First-principles data

| crystal | symmetry | system | functional | remark | result |
|---|---|---|---|---|---|
| Al7 Ti1 | C2/m | neutral Ti self-interstitial (Ti_{i}), 32-atom cell, Al-rich | DFT (PBEsol) | - | formation enthalpy 2.7 eV |
| C5 Nb1 Si3 W1 | P3m1 | Ta replacing Nb (Ta_{Nb}), 1 in 4 | BLYP | doubtful: it includes the strain energy of another functional's geometry | substitution energy E_sub -0.2 eV |
| K1 Na2 | P63/mmc | (10-10)-oriented surface, 12.7 Å film | HSE06 hybrid DFT | doubtful: it includes the strain energy of another functional's geometry | surface energy per unit area 0.2 J/m^2 |
| CdCN2 | R-3m | - | WC | doubtful: it includes the strain energy of another functional's geometry | ΔE_f 0.1 eV atom⁻¹ |